Simulation summary

| Formula | Space group | Case | Functional | Remark | Result |
|---|---|---|---|---|---|
| gas-phase reaction SeH(NEt2) → SeH(NHEt) + C2H4 | - | - | transition-state theory on ωB97M-V//PBE0-D3(BJ) | not checked against measurements | log10 of the high-pressure rate constant in s⁻¹ (200 °C) -17.8; log10 of the high-pressure rate constant in s⁻¹ (300 °C) -12.2; log10 of the high-pressure rate constant in s⁻¹ (400 °C) -8.3 |
| pristine Cu(111) | - | F atom (bonded to Ge, and to Cu of the surface; F-Ge 1.82 Å, F-surface Cu 2.11 Å) of intact adsorbed GeF4, coverage 1.14 per nm² | r²SCAN ΔSCF on r²SCAN+rVV10 geometries | its lab check passed, but had no case like this; at best metastable, as a reacted form is lower | core-level F 1s binding energy (from the Fermi level, calibrated to one measured line) 683.87 eV |
| amorphous InGaZnO4 (cooled at 270 K/ps) | - | O atom (bonded to 2 In, 1 Ga and 1 Zn at 1.81 to 2.37 Å), defect-free, quenched sample 5 | LAK on r²SCAN geometries | such values missed their lab check; a learned potential made the glass | quadrupole coupling C_Q of ¹⁷O -4.54 MHz |
| SiO2 film on (11-20)-oriented 4H-SiC | - | mean line of the regular Si atoms inside the amorphous SiO2 in a stack | PBEsol ΔSCF on HSE06 geometries | one small model of the interface; includes this model's interface dipole | core-level Si 2p binding energy (from the valence band maximum of 4H-SiC, calibrated to one measured line) 102.17 eV |
| gas-phase formation of TaHI4 and SiH3SiH2I from TaI5 and Si2H6 via ligand exchange | - | - | transition-state theory with Eckart tunneling on r²SCAN-D4//ωB97X-D3(BJ) | not checked against measurements | log10 of the rate constant in cm³ molecule⁻¹ s⁻¹ (100 °C, high-pressure limit) -24.3; log10 of the rate constant in cm³ molecule⁻¹ s⁻¹ (200 °C, high-pressure limit) -22.3; log10 of the rate constant in cm³ molecule⁻¹ s⁻¹ (300 °C, high-pressure limit) -20.9; log10 of the rate constant in cm³ molecule⁻¹ s⁻¹ (400 °C, high-pressure limit) -20.0 |
| CuAu-ordered GaAlAs2 | P-4m2 | Ag-for-Al substitution, an ordered alloy | r²SCAN | - | distance from the Ag atom to its nearest neighbour, As (charge 0) 2.51 Å; displacement of the Ag atom from the lattice site (charge 0) 0.05 Å; distance from the Ag atom to its nearest neighbour, As (charge -1) 2.52 Å; displacement of the Ag atom from the lattice site (charge -1) 0.01 Å; distance from the Ag atom to its nearest neighbour, As (charge -2) 2.52 Å; displacement of the Ag atom from the lattice site (charge -2) 0.02 Å |
| the gas-phase dissociative ionization e⁻ + Te(iPr)Cl → Te(iPr)⁺ + Cl + 2 e⁻ | - | - | PBE0-D3(BJ)//ωB97X-D3(BJ) | not checked against measurements | thermochemical threshold energy at 0 K 10.75 eV |
| reaction Ir(cyclo[CCH2CH2CHCHCH2CH2CH])(MeCp)* → Ir(MeCp)* + cyclo[CCH2CH2CHCHCH2CH2CH]* on Ir(111) | - | - | RPBE//rev-vdW-DF2 | this method puts whole depositions too far uphill | reaction energy (each species adsorbed separately) -0.41 eV |
| In2O3 (amorphous) | - | O atom (bonded to 3 In; 3.16 Å from the defect) at an O vacancy holding two H (charge 0; as two H on metals; the missing O was bonded to 4 In; nearest metals In at 2.0 Å, In at 2.2 Å, In at 2.3 Å, In at 2.6 Å and In at 3.7 Å) | HSE06 on r²SCAN geometries | such values missed their lab check; a learned potential made the glass | quadrupole coupling C_Q of ¹⁷O 5.28 MHz |
| amorphous indium-gallium oxide (1:1 In:Ga) | - | In atom (bonded to 5 O; 3.30 Å from the defect) at interstitial H (charge -1; as H on metal; nearest metals Ga at 1.6 Å, In at 1.8 Å, Ga at 3.3 Å, In at 3.3 Å and In at 3.5 Å) | LAK on r²SCAN geometries | such values missed their lab check, which had only other elements; a learned potential made the glass; usually not the lowest form at this charge; includes a lasting rearrangement of the glass | quadrupole coupling C_Q of ¹¹⁵In 345 MHz |
| amorphous indium-gallium oxide (3:1 In:Ga) | - | O atom (of a hydroxyl; neighbours In at 2.15 Å (which has 6 O), In at 2.27 Å (5 O); H at 0.967 Å; 0.97 Å from the defect) at interstitial H (charge -1; as a hydroxyl; nearest metals In at 2.5 Å, In at 2.7 Å, In at 2.7 Å, In at 2.7 Å and In at 2.8 Å) | r²SCAN | not checked against measurements; a learned potential made the glass; it may ionize in a larger cell; metals trap two of the electrons, and in HSE06 such forms are almost never as stable as charge +1; without the cell's charged background, about 0.2 eV higher per unit of positive charge; with the core hole its sign may differ | initial-state O 1s binding-energy shift (relative to its element's mean in the defect-free film) 0.10 eV; initial-state O 1s binding-energy shift (relative to the same atom without the defect) 0.40 eV |
| rock-salt TiN Σ3 (771)/(113)[1-10] asymmetric tilt grain boundary | - | - | r²SCAN | not checked against measurements | work of separation to the crystal's plain, relaxed faces 4.02 J/m²; work of cleaving the perfect crystal on the boundary's planes 5.64 J/m² |
| Si–O bond-breaking step in the wet etching of SiO2 (modeled by the Si(OSiH3)F2-OSiH3 cluster) by aqueous HF with HCl | - | 3 further explicit waters, etchant at 1 mol/L, its parts already together, associative path | ωB97M-V/SMD//B3LYP-D4 | this method missed its lab check | Gibbs energy of the product complex relative to the separated reactants (25 °C) 29.6 kJ/mol |
| AlMeCl2 adsorbed on α-cristobalite SiO2(101) with 2.4 OSiMe3 and 2.4 OH per nm² | - | coverage 0.61 per nm², intact | ωB97M-V//r²SCAN+rVV10 | not checked against measurements; distant slab atoms move, so it may depend on the cell's size; one of several forms of this termination; counts from the monomer, though the vapour can be largely dimers | adsorption energy (negative if bound) -1.50 eV |
| SiO2 on Si(001) (model 2) | - | Si atom (bonded to 3 O at 1.63 to 1.66 Å and 1 Si at 2.42 Å; 0.0 Å from the defect's centre; at the interface) at a Si dangling bond (backed by two O and one Si) (charge +1; at the interface) in a stack | HSE | one small model of the interface; the defect has rebonded away from its first site | intrinsic-atomic-orbital (IAO) charge of Si (ground state) 1.48 e |
| intact H2 molecule in the interstitial space of amorphous In–Ga–Zn oxide (In/Ga/Zn = 4/1/1) | - | - | r²SCAN | a learned potential made the glass; not checked against measurements | standard deviation over sites beside voids of the lowest single-hop barrier (charge 0, from H2 to one H on metal and a hydroxyl) 0.20 eV; standard deviation over sites beside voids of the lowest single-hop barrier (charge 0, H2 moves to another place) 0.61 eV |